Calculated properties

At the HSE06+D3 level, Li3Sb [P63/mmc] shows an energy of formation of -0.77 eV/atom.

At the r2SCAN+D4 level, Bi2O2(TeO3) [Aem2] shows an energy of formation of -1.32 eV/atom.

According to r2SCAN, TiVGaN [No. 164] has an energy of formation of -1.09 eV/atom.

At the r2SCAN+rVV10 level, ThMnAl [No. 74] shows an energy of formation of -0.30 eV/atom.